Calculated properties

TaVMo2Mn2Ge2 (No. 115), 1/1 superlattice; TM (remark: doubtful); density of states within about 0.4 eV of the Fermi energy 0.639 states/eV per atom; DOS spin polarization near EF -59.69 %; largest on-site spin moment 1.786 μB
LaZr2Si (No. 63); GGA-PBEsol; density of states within about 0.4 eV of the Fermi energy 1.156 states/eV per atom
AgAu (No. 221), 1/1 superlattice; DFT-LDA; density of states within about 0.4 eV of the Fermi energy 0.272 states/eV per atom
NbPt2 (Immm); BLYP; density of states within about 0.4 eV of the Fermi energy 0.644 states/eV per atom